crystal & space group & theory & remark & result \\
\hline
Sc₅Pt₂ & C2/c & r2SCAN & - & average volume per atom 21.8 Å^3/atom \\
Y₃InN & Pm3̄m & r2SCAN & - & density ρ 5.90 g cm⁻³; ΔE vs. competing phases -98 meV atom⁻¹; cohesive energy 5.09 eV per atom; total density of states (TDOS) at E_F 0.40 per eV per atom \\
CsInPo₂ & C2/c & r2SCAN+rVV10 & - & density ρ 6.19 g cm⁻³; cohesive energy 2.79 eV per atom \\
ScSbO₄ & Cmmm & r2SCAN & - & density ρ 5.39 g cm⁻³ \\
LuOI & P4/nmm & r2SCAN+D4 & without LO-TO splitting & maximum zone-center phonon frequency (no LO-TO splitting) 546 cm-1 \\
SrZnO2 & P4/mmm & r2SCAN & - & enthalpy of formation -2.16 eV per atom \\
Al₃NbO₆ & R3m & r2SCAN & - & magnetic moment 0.00 μB/atom \\
CsAlTe₂ & I4̄m2 & HSE06 & - & calculated bandgap energy 1.99 eV \\